Simulation summary

## NbCu2, (110) film, about 10 Å thick ({100} on the underlying cubic axes)
mBEEF results
density of electronic states g(E) within roughly 0.2 eV on either side of the Fermi level: 0.704 states/eV per atom

## Gd2AgZn (P4/mmm)
r2SCAN results
density of electronic states g(E) within roughly 0.2 eV on either side of the Fermi level: 0.726 states/eV per atom
Fermi velocity averaged over the Fermi surface: 3.525 10⁵ m/s
spin polarization P close to the Fermi level: 16.94 %
largest on-site spin moment: 7.304 Bohr magnetons

## Zr8Bi (I4/mmm), (001) surface, 8.4 Å film
r2SCAN results
density of electronic states g(E) within roughly 0.2 eV on either side of the Fermi level: 1.383 states/eV per atom

## Co2Ag (P-3m1), (10-10) surface, 4.5 Å film
HSE06 results
density of electronic states g(E) within roughly 0.2 eV on either side of the Fermi level: 0.282 states/eV per atom
spin polarization P close to the Fermi level: -19.66 %
largest on-site spin moment: 2.167 Bohr magnetons